First-principles data

We ran PBE+D3(BJ) on tungsten disulfide (space group P63/mmc, hexagonal) (+3% uniaxial strain along [11-20]) and found that its energy relative to the unstrained cell is 10.78 meV/atom and its uniaxial stress, positive in tension is 6.377 GPa.